{"formula": "LaYBi2", "sg": "R-3m", "xc": "r²SCAN+rVV10", "absorption cross section per unit volume of a small sphere in water from 400 to 700 nm [μm²/μm³]": 11, "absorption cross section per unit volume of a small sphere in water from 700 to 1350 nm [μm²/μm³]": 4.4}
{"formula": "Mg5Pd4Au", "sg": "P4/mmm", "xc": "r2SCAN", "absorption cross section per unit volume of a small sphere in water from 400 to 700 nm [μm²/μm³]": 27, "absorption cross section per unit volume of a small sphere in water from 700 to 1350 nm [μm²/μm³]": 2.1}
{"formula": "MgIrAuZn", "sg": "Pmmm, no. 47", "xc": "r2SCAN", "absorption cross section per unit volume of a small sphere in water from 400 to 700 nm [μm²/μm³]": 17, "absorption cross section per unit volume of a small sphere in water from 700 to 1350 nm [μm²/μm³]": 5.9}
{"formula": "SrCaIrSi", "sg": "R3m", "xc": "r²SCAN+rVV10", "absorption cross section per unit volume of a small sphere in water from 400 to 700 nm [μm²/μm³]": 31, "absorption cross section per unit volume of a small sphere in water from 700 to 1350 nm [μm²/μm³]": 11}
{"formula": "Y6As3PS2", "sg": "C2/m, no. 12", "xc": "r2SCAN", "absorption cross section per unit volume of a small sphere in water from 400 to 700 nm [μm²/μm³]": 9.3, "absorption cross section per unit volume of a small sphere in water from 700 to 1350 nm [μm²/μm³]": 19}
{"formula": "HfRhGa2", "sg": "Cmcm, no. 63", "xc": "r2SCAN", "absorption cross section per unit volume of a small sphere in water from 400 to 700 nm [μm²/μm³]": 15, "absorption cross section per unit volume of a small sphere in water from 700 to 1350 nm [μm²/μm³]": 5.0}
{"formula": "TbPdAs", "sg": "Pnma", "xc": "r2SCAN", "absorption cross section per unit volume of a small sphere in water from 400 to 700 nm [μm²/μm³]": 11, "absorption cross section per unit volume of a small sphere in water from 700 to 1350 nm [μm²/μm³]": 2.8}
{"formula": "Sc2CrCo3", "sg": "P6_3/mmc, no. 194", "xc": "r2SCAN", "absorption cross section per unit volume of a small sphere in water from 400 to 700 nm [μm²/μm³]": 14, "absorption cross section per unit volume of a small sphere in water from 700 to 1350 nm [μm²/μm³]": 4.2}
{"formula": "Y8Sn3SbTe4", "sg": "R-3m, no. 166", "xc": "r²SCAN+rVV10", "absorption cross section per unit volume of a small sphere in water from 400 to 700 nm [μm²/μm³]": 15, "absorption cross section per unit volume of a small sphere in water from 700 to 1350 nm [μm²/μm³]": 5.4}
{"formula": "Hf4AlGe", "sg": "I422", "xc": "r2SCAN", "absorption cross section per unit volume of a small sphere in water from 400 to 700 nm [μm²/μm³]": 14, "absorption cross section per unit volume of a small sphere in water from 700 to 1350 nm [μm²/μm³]": 6.3}
{"formula": "Sc3PdS", "sg": "Cmcm, no. 63", "xc": "r2SCAN", "absorption cross section per unit volume of a small sphere in water from 400 to 700 nm [μm²/μm³]": 22, "absorption cross section per unit volume of a small sphere in water from 700 to 1350 nm [μm²/μm³]": 6.5}
{"formula": "Y2Fe5B4", "sg": "Fmmm, no. 69", "xc": "r2SCAN", "absorption cross section per unit volume of a small sphere in water from 400 to 700 nm [μm²/μm³]": 15, "absorption cross section per unit volume of a small sphere in water from 700 to 1350 nm [μm²/μm³]": 5.3}